crystal, symmetry, functional, result
C18H14BrN3O2, P-1, r2SCAN+rVV10, m_e* 8.00 mₑ
KLuPo2, P63/mmc, r2SCAN+rVV10, zz component of the K electric-field-gradient tensor in its principal axis system -1.15 ×10²¹ V/m²; EFG asymmetry parameter η at the K site 0.00; magnitude of e²qQ/h at the K site 1.68 MHz; highest-frequency K NQR line 0.839 MHz; zz component of the Lu electric-field-gradient tensor in its principal axis system -0.82 ×10²¹ V/m²; EFG asymmetry parameter η at the Lu site 0.00